Computed values

With rev-vdW-DF2//r²SCAN+rVV10, we obtain for the reaction SiHCl3(g) → SiCl3* + H* (dissociative adsorption) at neighbouring atoms of two dimers in one row (bare Ge and bare Ge) on 2×1-reconstructed clean Ge(001) (2.56 nm² simulation cell) (remark: r2SCAN+rVV10 missed its lab check on barriers) an activation barrier (from the adsorbed state) of 0.42 eV, a transition-state energy (relative to the separated reactants) of 0.04 eV, a reverse barrier of 1.28 eV and an overall barrier (largest rise from any state to a later one) of 0.42 eV.

Calculations on the reaction La-O-H* + Hf(NMe2)4 → La-O-Hf(NMe2)3* + HNMe2 (next cycle's ligand exchange; following O-H* + LaCp3 → O-La(C5H5)2* + CpH and then O-La(C5H5)2* + H2O → O-La(C5H5)(OH)* + CpH and then O-La(C5H5)(OH)* + H2O → O-La(OH)2* + CpH; the grafted La is bonded to two O and two OH of the surface) on α-cristobalite SiO$_2$(101) surface with a single-silanol density of 4.9 nm⁻² (1.63 nm² simulation cell) with HSE06-D3(BJ)//r²SCAN+rVV10 (remark: r2SCAN+rVV10 missed its lab check on barriers; a barrierless path may exist; a lower path may exist; other bonds change too) yield an activation barrier (from the adsorbed state) of 0.82 eV.

Calculations on the reaction SiMe3(NMe2) → SiMe3* + NMe2* (SiMe3(NMe2) = (dimethylamino)trimethylsilane) on a-Ta$_2$O$_5$ slab with 4.7 surface OH per nm² (1.27 nm² periodic slab model) with HSE06-D3(BJ)//r²SCAN+rVV10 (remark: r2SCAN+rVV10 missed its lab check on barriers; one patch of a glass that a learned potential made; the slab has a lower form) yield an activation barrier (from the adsorbed state) of 0.93 eV and a transition-state energy (relative to the separated reactants) of -0.50 eV.

With optB88-vdW//r²SCAN+rVV10, we obtain for the reaction C3H9Si* + H2O → C3H10OSi + H* at a full inhibitor layer of methoxytrimethylsilane (bound by SiMe3(OMe) + H* → SiC3H9* + CH4O; 2.5 per nm²) on a-HfO$_2$ slab with 6.7 surface OH per nm² (1.19 nm² periodic slab model) (remark: r2SCAN+rVV10 missed its lab check on layers' densities and losses; one patch of a glass that a learned potential made) an activation barrier (from the adsorbed state) of 2.12 eV, a transition-state energy (relative to the separated reactants) of 1.17 eV, a reaction energy (from the separated reactants to the adsorbed products) of -0.27 eV, a reaction energy (from the separated reactants to the separated products) of 0.55 eV and a desorption energy of the gaseous product of 0.82 eV.

With RPBE//r²SCAN+rVV10, we obtain for the etch step (*Ge)2(*SiF)SiF + HF(g) → (*Ge)2SiF2 + *SiHF (HF breaking the Si-Si dimer bond; Ge in place of two of the site's Si neighbours) on Si(100)-(2×1) surface with every surface dimer terminated by one F per atom (in-plane supercell area: 1.18 nm2) (remark: r2SCAN+rVV10 missed its lab check on barriers) an activation barrier (from the adsorbed state) of 1.45 eV, a transition-state energy (relative to the separated reactants) of 1.52 eV, a reverse barrier of 2.43 eV and an overall barrier (largest rise from any state to a later one) of 1.52 eV.

Calculations on the reaction GeH3* → GeH2* + H* (decomposition of an adsorbed fragment; the group's H moves to a surface Si atom that is three or more bonds from its site, and its Ge atom bonds to a surface Si atom that is two bonds from its site) at the two atoms of one dimer (Si-GeH3 and Si-H) on otherwise uncovered Si(001)-2×1 surface, one P atom buried just below the reacting site (2.36 nm² simulation cell) with RPBE//r²SCAN+rVV10 (remark: r2SCAN+rVV10 missed its lab check on barriers; a bare dimer is flat rather than buckled in some state; its electronic state is in doubt) yield an activation barrier of 0.82 eV and a reverse barrier of 1.61 eV.

With r²SCAN+rVV10, we obtain for the reaction [C2H3O2]* + Hf(NMe2)4 → NMe2* + [C2H3O2]Hf(NMe2)3* (Hf(NMe2)4 = tetrakis(dimethylamido)hafnium) at a full inhibitor layer of acetic acid (bound by AcOH → C2H3O2* + ½ H2; 5.6 per nm²), less one molecule per cell, on bare TiN(100) slab (1.78 nm² periodic slab model) (remark: not checked against measurements; its electronic state is in doubt) an activation barrier (from the adsorbed state) of 0.91 eV.

With r²SCAN+rVV10, we obtain for the ligand transfer Cl* + Al(CH3)3 → CH3* + AlCl(CH3)2, which hands CH3 to a top Zn atom (originally bonded to 4 Cl) on (100) face of ZnCl$_2$ in the δ phase (in-plane supercell area: 1.82 nm2) (remark: this method missed its lab check on barriers) an activation barrier (from the adsorbed state) of 0.39 eV, a transition-state energy (relative to the separated reactants) of -0.10 eV, a reverse barrier (from an intermediate) of 0.08 eV and an overall barrier (largest rise from any state to a later one, desorption included) of 0.94 eV.